First-principles data

Crystal  Space group  Case  Method  Remark  Result
CdBeSSe  P3m1, no. 156  -  MS-B86bl  -  directionally averaged hole effective mass (harmonic mean) 0.536 m0
beryllium telluride  R-3m, no. 166  -  PET-OMat-S+D3(BJ) (machine-learned potential)  -  volume per atom 22.1 Å3/atom
Al2GeSe  I-42d  +3% biaxial strain in the (001) plane  GGA-PBEsol  -  lowest Γ-point phonon frequency excluding acoustic modes (imaginary reported as negative) 82.93 cm^-1
TiAl3-type Pd3In  I4/mmm, no. 139  -  r²SCAN  -  computed energy band gap 0.00 eV
Al2In2NP3  Cm, no. 8  -  GGA-PBEsol  -  volume per atom 19.8 Å3/atom
In5GaP5Sb  Pmm2, no. 25  -  r²SCAN  -  computed energy band gap 0.46 eV
Mg2GeSn  I4/mmm, no. 139  -  r²SCAN  -  DOS near EF (about ±0.2 eV) 0.356 states/eV per atom; avg. Fermi velocity vF 12.10 10⁵ m/s; Drude ħω_p (rms average over x, y and z) 9.428 eV; intraband plasma frequency ωp (E ∥ ab) 10.24 eV; direction-averaged resistivity scaling figure of merit (ρ0λ) 8.015 10⁻¹⁶ Ω m²; resistivity–mean free path product in the basal plane 7.082 10⁻¹⁶ Ω m²
Zr2Ag3Ge  Pmm2, no. 25  -  HSE  -  formation energy per atom -0.17 eV per atom
MgB2GeO6  R-3  -  PET-OMAD-S (machine-learned potential)  -  C44 75.16 GPa; ν_VRH 0.233; isotropic aggregate VP 8.481 km/s; shear sound speed (polycrystalline) 5.004 km/s; elastic-constant Debye temperature TD 801.5 K
Al2PSb  R-3m, no. 166  -  HSE  doubtful  avg. Fermi velocity vF 10.30 10⁵ m/s
Sc2InN3  P-3m1  -  rSCAN  -  computed direct gap Eg,dir 2.472 eV
Nb2PtCu  C2/m, no. 12  -  PET-OMat-S (machine-learned potential)  -  volume per atom 15.9 Å3/atom
Na2ThP2  P-3m1, no. 164  +4.5% axial strain in the [0001] direction  GGA-PBEsol  without LO-TO splitting  highest Γ-point phonon frequency 259 cm^-1
GaCl2I  C2/m  at 1.5 GPa  HSE06+D3  -  volume per atom 30.8 Å3/atom
KLa2RuO6  C2/m, no. 12  -  SevenNet-l3i5 (machine-learned potential)  not the ground state  lowest Γ-point phonon frequency excluding acoustic modes (imaginary reported as negative) 74.89 cm^-1
Ca2HgF6  Immm  -  LDA  -  bulk modulus 112 GPa